Computed values

Calculations on a neutral I atom interacting with a neutral Tl atom in vacuum (lowest electronic state found, head-on collision, vs. center-of-mass energy) with scalar-relativistic LDA (remark: not checked against measurements; lacks spin-orbit coupling, which matters here) yield a minimum internuclear distance at a collision energy of 1 eV of 2.054 Å, a minimum internuclear distance at a collision energy of 3 eV of 1.977 Å, a minimum internuclear distance at a collision energy of 10 eV of 1.808 Å, a minimum internuclear distance at a collision energy of 30 eV of 1.580 Å and a minimum internuclear distance at a collision energy of 100 eV of 1.296 Å.
With scalar-relativistic LDA, we obtain for a neutral Al atom interacting with a neutral K atom in vacuum (lowest electronic state found, head-on collision, vs. center-of-mass energy) (remark: not checked against measurements) a minimum internuclear distance at a collision energy of 1 eV of 2.173 Å, a minimum internuclear distance at a collision energy of 3 eV of 1.896 Å, a minimum internuclear distance at a collision energy of 10 eV of 1.538 Å, a minimum internuclear distance at a collision energy of 30 eV of 1.242 Å, a minimum internuclear distance at a collision energy of 100 eV of 0.930 Å and a minimum internuclear distance at a collision energy of 300 eV of 0.639 Å.
Calculations on a neutral B atom interacting with a neutral Fe atom in vacuum (lowest electronic state found, head-on collision, vs. center-of-mass energy) with scalar-relativistic MP2 (remark: not checked against measurements) yield a minimum internuclear distance at a collision energy of 30 eV of 0.872 Å, a minimum internuclear distance at a collision energy of 100 eV of 0.675 Å, a minimum internuclear distance at a collision energy of 300 eV of 0.4954 Å, a minimum internuclear distance at a collision energy of 1000 eV of 0.3126 Å and a minimum internuclear distance at a collision energy of 3000 eV of 0.1918 Å.
Calculations on an isolated pair of neutral S and As atoms (lowest electronic state found, head-on collision, by centre-of-mass energy) with scalar-relativistic CCSD(T) (remark: not checked against measurements) yield a minimum internuclear distance at a collision energy of 1000 eV of 0.509 Å.
With scalar-relativistic CCSD(T), we obtain for a neutral B atom interacting with a neutral Zr atom in vacuum (lowest electronic state found, head-on collision, vs. center-of-mass energy) (remark: not checked against measurements) a minimum internuclear distance at a collision energy of 1 eV of 1.495 Å, a minimum internuclear distance at a collision energy of 3 eV of 1.409 Å, a minimum internuclear distance at a collision energy of 10 eV of 1.239 Å, a minimum internuclear distance at a collision energy of 30 eV of 1.036 Å, a minimum internuclear distance at a collision energy of 100 eV of 0.799 Å and a minimum internuclear distance at a collision energy of 300 eV of 0.577 Å.
With scalar-relativistic Hartree-Fock, we obtain for a neutral O atom interacting with a neutral Co atom in vacuum (lowest electronic state found, head-on collision, vs. center-of-mass energy) (remark: not checked against measurements) a minimum internuclear distance at a collision energy of 3000 eV of 0.2363 Å.
Calculations on an isolated pair of neutral Sr and I atoms (lowest electronic state found, head-on collision, by centre-of-mass energy) with scalar-relativistic MP2 (remark: not checked against measurements) yield a minimum internuclear distance at a collision energy of 1000 eV of 0.703 Å and a minimum internuclear distance at a collision energy of 3000 eV of 0.4945 Å.
Calculations on a neutral Kr atom interacting with a neutral Tc atom in vacuum (lowest electronic state found, head-on collision, vs. center-of-mass energy) with scalar-relativistic ωB97M-V (remark: not checked against measurements) yield a minimum internuclear distance at a collision energy of 1 eV of 2.382 Å, a minimum internuclear distance at a collision energy of 3 eV of 2.044 Å, a minimum internuclear distance at a collision energy of 10 eV of 1.726 Å, a minimum internuclear distance at a collision energy of 30 eV of 1.448 Å, a minimum internuclear distance at a collision energy of 100 eV of 1.152 Å and a minimum internuclear distance at a collision energy of 300 eV of 0.901 Å.
Calculations on a neutral Rh atom interacting with a neutral Te atom in vacuum (lowest electronic state found, head-on collision, vs. center-of-mass energy) with scalar-relativistic LDA (remark: not checked against measurements) yield a minimum internuclear distance at a collision energy of 1000 eV of 0.713 Å and a minimum internuclear distance at a collision energy of 3000 eV of 0.515 Å.
With scalar-relativistic Hartree-Fock, we obtain for a neutral Si atom interacting with a neutral As atom in vacuum (lowest electronic state found, head-on collision, vs. center-of-mass energy) (remark: not checked against measurements) a minimum internuclear distance at a collision energy of 1000 eV of 0.488 Å and a minimum internuclear distance at a collision energy of 3000 eV of 0.3219 Å.
Calculations on a neutral Ge atom interacting with a neutral Se atom in vacuum (lowest electronic state found, head-on collision, vs. center-of-mass energy) with scalar-relativistic r²SCAN (remark: not checked against measurements) yield a minimum internuclear distance at a collision energy of 1000 eV of 0.595 Å and a minimum internuclear distance at a collision energy of 3000 eV of 0.4142 Å.
Calculations on a neutral Cl atom interacting with a neutral Zn atom in vacuum (lowest electronic state found, head-on collision, vs. center-of-mass energy) with scalar-relativistic PBE0 (remark: not checked against measurements) yield a minimum internuclear distance at a collision energy of 1 eV of 1.653 Å, a minimum internuclear distance at a collision energy of 3 eV of 1.570 Å, a minimum internuclear distance at a collision energy of 10 eV of 1.405 Å, a minimum internuclear distance at a collision energy of 30 eV of 1.192 Å, a minimum internuclear distance at a collision energy of 100 eV of 0.920 Å and a minimum internuclear distance at a collision energy of 300 eV of 0.701 Å.
With scalar-relativistic Hartree-Fock, we obtain for a neutral Cl atom interacting with a neutral Cs atom in vacuum (lowest electronic state found, head-on collision, vs. center-of-mass energy) (remark: not checked against measurements) a minimum internuclear distance at a collision energy of 1 eV of 2.141 Å, a minimum internuclear distance at a collision energy of 3 eV of 2.034 Å, a minimum internuclear distance at a collision energy of 10 eV of 1.805 Å, a minimum internuclear distance at a collision energy of 30 eV of 1.505 Å, a minimum internuclear distance at a collision energy of 100 eV of 1.171 Å and a minimum internuclear distance at a collision energy of 300 eV of 0.866 Å.
With scalar-relativistic r²SCAN, we obtain for a neutral K atom interacting with a neutral Kr atom in vacuum (lowest electronic state found, head-on collision, vs. center-of-mass energy) (remark: not checked against measurements) a minimum internuclear distance at a collision energy of 1000 eV of 0.542 Å and a minimum internuclear distance at a collision energy of 3000 eV of 0.3693 Å.
With scalar-relativistic Hartree-Fock, we obtain for a neutral H atom interacting with a neutral Br atom in vacuum (lowest electronic state found, head-on collision, vs. center-of-mass energy) (remark: not checked against measurements) a minimum internuclear distance at a collision energy of 1 eV of 1.036 Å, a minimum internuclear distance at a collision energy of 3 eV of 0.977 Å, a minimum internuclear distance at a collision energy of 10 eV of 0.853 Å, a minimum internuclear distance at a collision energy of 30 eV of 0.687 Å, a minimum internuclear distance at a collision energy of 100 eV of 0.4711 Å and a minimum internuclear distance at a collision energy of 300 eV of 0.2984 Å.
Calculations on an isolated pair of neutral Ca and Ti atoms (lowest electronic state found, head-on collision, by centre-of-mass energy) with scalar-relativistic LDA (remark: not checked against measurements) yield a minimum internuclear distance at a collision energy of 1 eV of 1.811 Å, a minimum internuclear distance at a collision energy of 3 eV of 1.665 Å, a minimum internuclear distance at a collision energy of 10 eV of 1.448 Å, a minimum internuclear distance at a collision energy of 30 eV of 1.214 Å, a minimum internuclear distance at a collision energy of 100 eV of 0.932 Å and a minimum internuclear distance at a collision energy of 300 eV of 0.708 Å.
With scalar-relativistic r²SCAN, we obtain for a neutral P atom interacting with a neutral Cl atom in vacuum (lowest electronic state found, head-on collision, vs. center-of-mass energy) (remark: not checked against measurements) a minimum internuclear distance at a collision energy of 1000 eV of 0.4284 Å and a minimum internuclear distance at a collision energy of 3000 eV of 0.2632 Å.
Calculations on a neutral H atom interacting with a neutral Ta atom in vacuum (lowest electronic state found, head-on collision, vs. center-of-mass energy) with scalar-relativistic CCSD(T) (remark: not checked against measurements; lacks spin-orbit coupling, which matters here) yield a minimum internuclear distance at a collision energy of 1 eV of 1.220 Å, a minimum internuclear distance at a collision energy of 3 eV of 1.134 Å, a minimum internuclear distance at a collision energy of 10 eV of 0.964 Å, a minimum internuclear distance at a collision energy of 30 eV of 0.761 Å and a minimum internuclear distance at a collision energy of 100 eV of 0.541 Å.
Calculations on a neutral Cl atom interacting with a neutral Hg atom in vacuum (lowest electronic state found, head-on collision, vs. center-of-mass energy) with scalar-relativistic PBE0 (remark: not checked against measurements) yield a minimum internuclear distance at a collision energy of 1000 eV of 0.615 Å and a minimum internuclear distance at a collision energy of 3000 eV of 0.4307 Å.
Calculations on a neutral Ar atom interacting with a neutral Os atom in vacuum (lowest electronic state found, head-on collision, vs. center-of-mass energy) with scalar-relativistic LDA (remark: not checked against measurements) yield a minimum internuclear distance at a collision energy of 300 eV of 0.837 Å, a minimum internuclear distance at a collision energy of 1000 eV of 0.603 Å and a minimum internuclear distance at a collision energy of 3000 eV of 0.4272 Å.
Calculations on a neutral N atom interacting with a neutral Cs atom in vacuum (lowest electronic state found, head-on collision, vs. center-of-mass energy) with scalar-relativistic LDA (remark: not checked against measurements) yield a minimum internuclear distance at a collision energy of 1000 eV of 0.4588 Å and a minimum internuclear distance at a collision energy of 3000 eV of 0.2948 Å.
Calculations on a neutral Se atom interacting with a neutral Pt atom in vacuum (lowest electronic state found, head-on collision, vs. center-of-mass energy) with scalar-relativistic LDA (remark: not checked against measurements) yield a minimum internuclear distance at a collision energy of 300 eV of 0.924 Å, a minimum internuclear distance at a collision energy of 1000 eV of 0.685 Å and a minimum internuclear distance at a collision energy of 3000 eV of 0.506 Å.
Calculations on a neutral Be atom interacting with a neutral Pt atom in vacuum (lowest electronic state found, head-on collision, vs. center-of-mass energy) with scalar-relativistic ωB97M-V (remark: not checked against measurements; lacks spin-orbit coupling, which matters here) yield a minimum internuclear distance at a collision energy of 1 eV of 1.426 Å, a minimum internuclear distance at a collision energy of 3 eV of 1.360 Å, a minimum internuclear distance at a collision energy of 10 eV of 1.219 Å, a minimum internuclear distance at a collision energy of 30 eV of 1.034 Å and a minimum internuclear distance at a collision energy of 100 eV of 0.799 Å.
With scalar-relativistic MP2, we obtain for a neutral Kr atom interacting with a neutral Sr atom in vacuum (lowest electronic state found, head-on collision, vs. center-of-mass energy) (remark: not checked against measurements) a minimum internuclear distance at a collision energy of 3000 eV of 0.447 Å.